First-principles data

compound & system & functional & remark & energy relative to the initial state at s = 4.38 Å [meV per 5-atom cell] \\
\hline
α-In$_{2}$Se$_{3}$-type GaInS$_{2}$Se monolayer, atomic planes S/Ga/Se/In/S from bottom to top & uniform switching at fixed lattice from fourfold-below, sixfold-above, s = path length summed over all atoms, polar form having its fourfold metal below & r²SCAN+rVV10 & not checked against measurements & 420.1 \\